Within GGA-PBEsol, a neutral vacancy on the cobalt sublattice (V_Co) in CoRu5Ta2 (space group P4/mmm) (32-atom supercell) is found to have a mean density of states in a window of roughly ±0.4 eV centred on EF of 1.133 states/eV per atom. A gold substitutional on copper (Au_Cu) in AlCuNiZr (space group F-43m) (sublattice concentration 1/8) was studied in rev-vdW-DF2, where its mean density of states in a window of roughly ±0.4 eV centred on EF equals 0.472 states/eV per atom. A chlorine substitutional on selenium (Cl_Se) in Ca4N2Se (space group Cmcm) (sublattice concentration 1/4) was studied in r²SCAN, where its unit-cell parameter a equals 3.715 angstrom, its cell length b equals 12.21 angstrom, its lattice parameter c equals 12.25 angstrom, its ⟨dNN⟩ (dopant site, 8-fold coordination) equals 3.109 angstrom and its volume change per atom equals -0.009 %. A ruthenium substitutional on tungsten (Ru_W) in WGe2 (space group I4/mmm) (sublattice concentration 1/9) was studied in r²SCAN, where its substitution energy equals 0.01 eV. Hg2CdZn2Se2Te3 (space group P1) was studied in r²SCAN, where its volume equals 30.1 Å³/atom. A (110) slab of elpasolite FeNaCs2Cl6 (7.3 Å thick) was studied in HSE, where its ionization potential equals 7.51 eV. Within TM, ReUB4 (space group Cmmm) is found to have a theoretical electronic band gap of 0.00 eV. Within GGA-PBEsol, a neutral vacancy on the arsenic sublattice (V_As) (4-fold site) in CuNi4Y2As3 (space group P-4m2) (relative to the pure elements, supercell of 30 atoms) is found to have a defect formation energy of 3.61 eV. As substituting for Se (site 2 of 3) in TiMoSe3Te (space group P3m1) (1 in 12) was studied in HSE (remark: doubtful: it includes the strain energy of another functional's geometry), where its substitution energy equals 1.46 eV. Within GGA-PBEsol, La8SiGe7 (space group Cm) is found to have a formation enthalpy of -0.85 eV per atom. Within PBEsol+D3, SrBa3Po4 (space group Pm-3m) is found to have an isotropic aggregate VP of 2.951 km/s, a shear sound speed (polycrystalline) of 1.655 km/s and an elastic-constant Debye temperature TD of 158.1 K. A (10-10) slab of Al2CuAu4Mg (space group R-3m) (6.4 Å thick) was studied in vdW-DF3-opt1 (remark: doubtful: the cells may differ in a second way, such as a distortion that only some of them made, so their differences needn't come from the stated change), where its mean density of states in a window of roughly ±0.2 eV centred on EF equals 0.313 states/eV per atom. Within r²SCAN, Ge2Mg2Se3Te (space group Cm) is found to have a harmonic average of the effective mass of holes over crystal directions of 0.275 m0 and a 50th-percentile optical transition energy of 3.211 eV. Within GGA-PBEsol, a neutral Fe-on-Pt antisite (next to 10 Fe and 2 Mn) in MnFe8Pt3 (space group Cmmm) (24-atom cell) (remark: not the ground state) is found to have a mean radial shift ⟨Δr⟩ of the defect's first neighbours (negative if inward) of -0.042 angstrom and a maximum host-atom displacement of 0.073 angstrom. Within HSE, a neutral Ir-on-Ru antisite in VRuIr6 (space group P4/mmm) (32-atom cell) is found to have a mean density of states in a window of roughly ±0.4 eV centred on EF of 0.638 states/eV per atom. Within revTPSS, LaPd2Rh2Hg (space group Imm2) is found to have a formation enthalpy of -0.41 eV per atom. Within GGA-PBEsol, a (110) film of BiTaTi2 (approximately 12 Å thick, with As on the outermost Bi sites) is found to have a theoretical electronic band gap of 0.00 eV. Within HSE, the (110) surface of SrY4Rh5 (space group P4/mmm) (9.6 Å film) is found to have an electron work function of 3.34 eV. Within LDA, a (100) slab of ZnCa4O5 (space group I4) (11.0 Å thick) is found to have an electron affinity of 1.97 eV. Within PET-MAD-S 1.6 (machine-learned potential), Zr6SeS3 (space group Amm2) is found to have a volume of 20.4 Å³/atom. Within TASK, a bromine substitutional on fluorine (Br_F) in ZnPbRb2F6 (space group Fm-3m) (sublattice concentration 1/24) is found to have a theoretical largest energy gap near the Fermi level of 5.558 eV and a theoretical energy gap between occupied and unoccupied states of 5.558 eV. A germanium substitutional on aluminum (Ge_Al) in AlCu2Hf (space group P6_3/mmc) (sublattice concentration 1/8) was studied in r²SCAN+SOC, where its substitution energy equals 0.29 eV. Within GGA-PBEsol, a neutral vacancy on the carbon sublattice (V_C) (site 4 of 5) in WNb3HfC5 (space group R3m) (relative to the pure elements, supercell of 40 atoms) is found to have a defect formation energy of -0.31 eV. Within HSE, a (100) slab of SnAu3Pd4 (space group I4/mmm) (10.4 Å thick) is found to have a mean density of states in a window of roughly ±0.2 eV centred on EF of 0.235 states/eV per atom.